Calculated properties

compound  symmetry  method  result
rubidium scandium plutonium sulfide Rb₃Sc₂PuS₆  C2/m  r2SCAN+rVV10  magnetic moment 0.4 μB per atom
Rb2KGdCl6  Fm-3m  HSE06  calculated band gap 6.1 eV
AuBr₂K₅O₂  Pbam  r²SCAN  r2SCAN gap without the coupling 2.57 eV
TbAgPb  P63mc  r²SCAN  shear modulus 38.8 GPa; Young's modulus 98.6 GPa; Poisson ratio 0.27; density 10.6 g/cm³; hydrostatic bulk modulus 70.4 GPa; universal anisotropy index 0.23